At the r²SCAN+rVV10 level, the (100) surface of NaSiSe2 in P-1 shows an ionisation energy of 4.51 eV. At the r²SCAN+rVV10 level, the (001) surface of caesium tungstate in Pnma shows an ionisation energy of 5.72 eV. According to r2SCAN, the (112) surface of RhVO4 in Cmcm has an ionisation energy of 6.44 eV. At the r2SCAN level, the (001) surface of tetragonal barium dioxide shows an ionisation energy of 4.59 eV. At the r²SCAN+U level, the (100) surface of pyrochlore manganese pyroantimonate shows an ionisation energy of 5.27 eV. At the r2SCAN level, the (112) surface of MgZnTe2 in P-4m2 shows an ionisation energy of 5.75 eV. At the r²SCAN+rVV10 level, the (0001) surface of Bi3Al3Mo2Se13 in P312 shows an ionisation energy of 4.46 eV. According to r2SCAN, the (101) surface of K2Cr4O13 in P21/c (no spin) has an ionisation energy of 7.81 eV. At the r²SCAN+rVV10 level, the (11-26) surface of Mg3N6Te2 in R-3 shows an ionisation energy of 4.10 eV. According to r2SCAN, the (0001) surface of LiReN2 in P63/mmc has an ionisation energy of 1.99 eV. At the r2SCAN level, the (010) surface of Li2SrBr4 in Cmc2_1 shows an ionisation energy of 7.41 eV. According to r²SCAN+rVV10, the (0001) surface of NaNbSe2 in P6_3/mmc has an ionisation energy of 1.97 eV. At the r2SCAN level, the (10-1) surface of Mg2CdS3 in C2/m shows an ionisation energy of 5.54 eV. At the r2SCAN level, the (001) surface of Ba7I2F12 in I4/mmm shows an ionisation energy of 7.16 eV. At the r2SCAN level, the (010) surface of NiAl6TiO12 in P-1 shows an ionisation energy of 5.77 eV. At the r²SCAN+rVV10 level, the (010) surface of HgCd2Te3 in Cc shows an ionisation energy of 5.41 eV. At the r2SCAN level, the (0001) surface of Hf2GeAsS4 in P-3m1 shows an ionisation energy of 5.51 eV. At the r2SCAN level, the (01-12) surface of β-strontium carbodiimide shows an ionisation energy of 4.44 eV. At the r²SCAN+U+rVV10 level, the (103) surface of CuZrTiO5 in P2_12_12_1 shows an ionisation energy of 6.40 eV. At the r²SCAN+U level, the (0001) surface of CuAl3O6 in R-3 shows an ionisation energy of 6.42 eV. At the r²SCAN+rVV10 level, the (100) surface of SiAs2Te4 in P42/m shows an ionisation energy of 5.00 eV. At the r²SCAN+rVV10 level, the (0001) surface of LiTaTe2 in P6_3/mmc shows an ionisation energy of 2.30 eV. At the r2SCAN level, the (20-21) surface of Li3Ca2PN4 in P-3m1 shows an ionisation energy of 2.70 eV. At the r²SCAN+rVV10 level, the (10-14) surface of CaPbS2 in R-3m shows an ionisation energy of 4.47 eV.